Relaxed structures from a DFT study of these cases:
- an inhibitor layer of butanethiol (bound by BuSH → C4H9S* + ½ H2) on bare Cu(100)
- a full inhibitor layer of butanethiol (bound by BuSH → C4H9S* + ½ H2) on bare Cu(100)

They can include metastable forms and reference structures, such as a clean host or a free molecule. Learned potentials proposed many of the starting structures, and made any amorphous part.

A slab (C20Cu64H45S5), relaxed in r2SCAN+rVV10 with the first 32 atoms held:
134
Lattice="10.07 0 0 0 10.07 0 0 0 25" pbc="T T F"
Cu 1.259 1.259 6
Cu 3.776 1.259 6
Cu 6.294 1.259 6
Cu 8.811 1.259 6
Cu 1.259 3.776 6
Cu 3.776 3.776 6
Cu 6.294 3.776 6
Cu 8.811 3.776 6
Cu 1.259 6.294 6
Cu 3.776 6.294 6
Cu 6.294 6.294 6
Cu 8.811 6.294 6
Cu 1.259 8.811 6
Cu 3.776 8.811 6
Cu 6.294 8.811 6
Cu 8.811 8.811 6
Cu 0 0 7.78
Cu 2.518 0 7.78
Cu 5.035 0 7.78
Cu 7.552 0 7.78
Cu 0 2.518 7.78
Cu 2.518 2.518 7.78
Cu 5.035 2.518 7.78
Cu 7.552 2.518 7.78
Cu 0 5.035 7.78
Cu 2.518 5.035 7.78
Cu 5.035 5.035 7.78
Cu 7.552 5.035 7.78
Cu 0 7.552 7.78
Cu 2.518 7.552 7.78
Cu 5.035 7.552 7.78
Cu 7.552 7.552 7.78
Cu 1.233 1.239 9.545
Cu 3.788 1.254 9.547
Cu 1.251 3.795 9.539
Cu 6.295 6.292 9.532
Cu 6.304 1.242 9.554
Cu 8.809 1.243 9.589
Cu 8.805 3.746 9.617
Cu 3.778 3.799 9.583
Cu 6.297 3.772 9.563
Cu 1.243 6.308 9.571
Cu 3.783 6.308 9.559
Cu 8.832 6.305 9.586
Cu 1.255 8.814 9.575
Cu 3.776 8.827 9.629
Cu 6.315 8.819 9.596
Cu 8.798 8.794 9.586
Cu 2.539 2.587 11.243
Cu 4.973 2.565 11.334
Cu 4.976 4.986 11.344
Cu 10.049 4.987 11.316
Cu 2.554 7.612 11.345
Cu 0.001 10.058 11.336
Cu 2.536 0.015 11.4
Cu 0 2.538 11.401
Cu 7.595 2.544 11.38
Cu 2.534 5.017 11.37
Cu 7.601 4.987 11.355
Cu 7.567 7.519 11.365
Cu 5.013 7.591 11.363
Cu 4.991 10.036 11.387
Cu 0.067 7.49 11.478
Cu 7.555 10.067 11.464
S 6.257 6.208 12.736
S 6.213 1.349 12.771
S 1.514 1.485 12.878
S 8.962 8.836 12.916
S 1.698 6.311 13.006
H 3.394 2.443 14.032
H 3.753 7.057 14.022
C 2.363 2.246 14.346
H 0.721 9.421 14.314
C 2.754 6.87 14.427
H 1.864 3.204 14.507
C 6.733 6.276 14.51
H 7.742 6.686 14.49
C 9.737 9.26 14.545
C 6.481 1.383 14.598
H 7.309 4.223 14.623
H 7.528 1.668 14.725
H 9.313 0.152 14.843
H 2.338 7.828 14.753
H 6.729 9.33 14.778
H 5.86 2.19 14.99
H 6.071 7.002 14.989
H 5.683 4.538 15.224
C 6.707 4.932 15.204
H 3.287 4.955 15.23
H 5.115 9.895 15.179
C 6.181 0.063 15.284
H 2.754 0.382 15.332
H 9.95 7.251 15.254
C 2.314 1.359 15.572
C 2.797 5.874 15.57
C 9.564 8.21 15.621
H 8.503 8.063 15.837
H 1.273 1.172 15.854
H 1.777 5.591 15.86
H 4.536 6.768 16.445
H 4.087 2.195 16.456
C 7.259 5.048 16.624
H 8.266 5.476 16.577
H 1.27 8.785 16.697
C 6.572 0.129 16.76
H 7.641 0.363 16.831
C 3.052 1.98 16.752
H 7.935 2.999 16.836
C 3.541 6.45 16.771
C 0.213 8.597 16.911
H 2.599 2.947 16.988
H 3.029 7.36 17.106
H 6.803 8.068 17.106
H 6.051 0.967 17.233
H 6.65 5.761 17.192
H 9.878 9.548 17.279
H 6.304 3.282 17.442
C 7.303 3.719 17.362
H 5.211 8.692 17.52
C 6.277 8.923 17.534
H 4.231 4.587 17.639
H 0.498 6.58 17.648
H 3.492 0.116 17.765
C 3.679 5.481 17.936
C 3.042 1.088 17.985
C 0.084 7.532 17.992
H 2.021 0.906 18.327
H 2.7 5.16 18.302
H 9.107 7.36 18.25
H 7.695 3.836 18.374
H 6.585 9.014 18.578
H 3.599 1.533 18.812
H 4.212 5.94 18.772
H 0.614 7.816 18.903
